First-principles data

According to B3LYP-D4/C-PCM with no outer waters, [TiCl(H2O)5]3+ (solvent: water) (geometry: octahedral, multiplicity: 1) has a bond distance R(Ti–Cl) of 2.193 Å, a shortest Ti–OH2 bond length of 1.983 Å and a longest Ti–OH2 bond length of 2.035 Å.
At the r2SCAN+rVV10 level, pseudomorphic Nb on Au(111) (1 monolayer) shows an E_vac − E_F of 4.99 eV, a d_min(first layer–Au_sub) of 2.85 Å, a Bader charge per atom in the first layer of 0.41 e, an abs(μ_spin) per atom (Hirshfeld, top layer) of 0.26 μ_B and a top-layer d-band centroid relative to the Fermi energy of 0.57 eV.